Simulation summary

r2SCAN+rVV10+SOC run on Pb2Sn2SeSTe2 (Pm) finished: alloy formation enthalpy from the P21/m parent compounds PbSnSTe and PbSnSeTe = 1.288 meV/atom